DFT results

hydroxylated (001) face of monoclinic-phase HfO₂ bearing 7.6 bridging OH groups per square nanometer, surface O atom (bonded to 2 Hf, and to Hf of the adsorbate; 0.7 Å below the adsorbate-free surface's top heavy atom; one of 2 alike) beside the adsorbed product of the step O-Hf(NMe2)3* + H2O → O-Hf(NMe2)2(OH)* + HNMe2 (earlier: Hf(NMe2)4 binds at O-H and loses NMe2 as HNMe2), areal coverage of 0.95 per square nanometer; r²SCAN on r²SCAN+rVV10 geometries (remark: the product may have lower forms); ground-state Bader charge of O: -1.32 e; Bader atomic charge q(O) in the core-hole final state, hole charge counted: -0.80 e; peak-to-peak variation of the initial-state oxygen 1s shift among like atoms: 0.32 eV
α-Al₂O₃ (R3̄c, No. 167), Pt substituting for Al (Pt_Al), charge -1, spin 1, about C3 symmetry, nucleus: Al with 6 O at 1.81 to 1.99 Å, 3.59 Å from the atom with the most spin, mean of 3 alike; HSE06 hybrid DFT; aluminum-27 nuclear quadrupole coupling eQV_zz/h: -4.52 MHz; asymmetry of the EFG tensor: 0.55; net unpaired spin inside the atomic Voronoi polyhedron: 0.002 electrons; PAW-sphere p spin population of the atom: 0.001 electrons; d contribution to the site's PAW-sphere spin magnetisation: 0.001 electrons
amorphous In-Zn-O with In:Zn = 1:2, Zn atom (bonded to 4 O; 2.49 Å from the defect) at an O vacancy (charge +2; the missing O was bonded to 4 Zn; nearest metals Zn at 2.0 Å, Zn at 2.1 Å, Zn at 2.3 Å, Zn at 2.5 Å and Zn at 3.5 Å); r2SCAN meta-GGA (remark: not checked against measurements; a learned potential made the glass; includes a lasting rearrangement of the glass; without the cell's charged background, about 0.2 eV higher per unit of positive charge; with the core hole its sign may differ); ΔE_B(Zn 1s, initial state) with respect to the pristine-film Zn average: 0.18 eV; Zn 1s binding energy shift in the initial-state approximation, relative to the same atom without the defect: 0.30 eV
amorphous In-Ga-Zn-O (In:Ga:Zn = 1:2:1), O atom (bonded to 1 In, 2 Ga and 1 Zn at 1.88 to 2.26 Å), defect-free, melt-quenched sample 7; HSE06 on r²SCAN geometries (remark: such values missed their lab check; a learned potential made the glass); oxygen-17 quadrupolar coupling C_Q: 3.37 MHz
bixbyite In₂O₃ (Ia3̄, No. 206), Tc substituting for In (Tc_In), charge +2, spin 1, on the In site with 6 O at a mean 2.19 Å, about C2 symmetry, nucleus: In with 6 O at 2.15 to 2.34 Å, 3.4 Å from the atom with the most spin, mean of 2 alike; DD-PBE0 on HSE06 geometries; NQCC of ¹¹⁵In: 199 MHz; net unpaired spin inside the atomic Voronoi polyhedron: 0.007 electrons
α-cristobalite SiO2(101) with 4.9 single silanols per nm², C atom (in a molecule with no bond to the surface; bonded to 3 H and O; one of 3 alike) of intact adsorbed SiMe(OMe)3, coverage 0.61 per nm²; HSE06 ΔSCF on r²SCAN+rVV10 geometries (remark: its lab check passed, but had no case like this); C 1s binding energy (referenced to the vacuum level of the adsorbate-free surface, calibrated to one measured line): 292.60 eV
TaP (I41md), free-standing 1.14 nm thick (001) film, 8 atomic layers, unlike faces with the top one Ta-terminated, with 9 Cl atoms/nm² adsorbed in an ordered layer on the top face, 300 K, current along the less conductive in-plane <100> axis; PBEsol + non-self-consistent spin-orbit coupling on rescaled r²SCAN geometries (remark: not checked against measurements); ballistic conductance per width G/W at -0.2 eV relative to the Fermi level: 5.03 G₀/nm; ballistic conductance per width G/W at -0.1 eV relative to the Fermi level: 4.56 G₀/nm; ballistic conductance per width G/W at +0.1 eV relative to the Fermi level: 2.80 G₀/nm; ballistic conductance per width G/W at +0.2 eV relative to the Fermi level: 2.16 G₀/nm
amorphous Ga-Zn-O with Ga:Zn = 5:1, O atom (bonded to 3 Ga; 3.46 Å from the defect) at an O vacancy holding two H (charge +2; as one H on metal and a hydroxyl; the missing O was bonded to 2 Ga and 1 Zn; nearest metals Ga at 1.8 Å, Ga at 2.1 Å, Zn at 2.5 Å, Ga at 2.9 Å and Ga at 3.1 Å); HSE06 on r²SCAN geometries (remark: such values missed their lab check; a learned potential made the glass); oxygen-17 quadrupolar coupling C_Q: 5.43 MHz
near-interfacial oxygen vacancy in the Al₂O₃/In₀.₅Ga₀.₅As(110) system, 0.3 Å into the amorphous Al2O3 from interface 1, the upper (110) face of In0.5Ga0.5As against Al2O3, at a site bonded to 2 Al + 1 Ga; r2SCAN meta-GGA (remark: one site in one model; shallow levels aren't counted; includes a wider rearrangement of the stack); stable charge from the valence band maximum to the conduction band minimum of In₀.₅Ga₀.₅As: 0.00 e
wurtzite GaN (P63mc), Sc on Ga's site next to a vacancy of N, in its lowest form at each charge; DD-r²SCAN (remark: not checked against measurements); relaxation volume of the defect with charge 0: 2.4 Å³; dE_f/dε for biaxial strain in the (001) plane, tension positive, q = 0: -94 meV/%; strain derivative of the defect formation energy for uniaxial stress along [100] (tensile strain positive), charge state 0, minimum over defect orientations: -62 meV/%; dE_f/dε for uniaxial stress ∥ [100] (ε > 0 in tension, q = 0, max. over orientations): -15 meV/%
SiGe:O (F-43m, N_O = 3.7×10²⁰ cm⁻³, 1.56% of Ge sites), ordered alloy, periodic array of neutral dopants, at the undoped r2SCAN lattice, site symmetry mm2, no spin-orbit coupling; TASK on r²SCAN geometries (remark: not checked against measurements); v_doped/v_undoped (conduction band velocity, supercell folding corrected, at the filling level for one electron per dopant): 0.98; spectral weight retained by the unfolded CB at the energy that one electron per dopant would fill it to: 86 %; fraction of conduction-band weight on oxygen at the level one electron per dopant would fill to: 1.1 %; replaced-atom character of the undoped conduction band at the energy corresponding to a filling of one electron per dopant: 0.8 %
Ti(CH₃) on a C54 TiSi₂(131) surface terminated by both Si and Ti atoms (indexed with a < b < c); rev-vdW-DF2; Bader charge on the adsorbate (net): 0.50 e; Δφ on adsorption at 1.11 nm² per adsorbate: -0.42 eV; highest harmonic wavenumber of the adsorbate: 2909 cm⁻¹